Calculated properties

## the gas-phase silylation GeCl4 + Si2H6 → GeCl3SiH3 + SiH3Cl
PBE0-D3(BJ)//ωB97X-D3(BJ) results
remark: not checked against measurements
298 K reaction enthalpy: -51.1 kJ mol⁻¹

## gas-phase reaction BCl2(StBu) → BCl2(SH) + Me2C=CH2
PBE0-D3(BJ) results
remark: not checked against measurements
ΔH_298K for the reaction: 85.0 kJ mol⁻¹
reaction entropy at 298 K and 1 bar: 185 J/(mol K)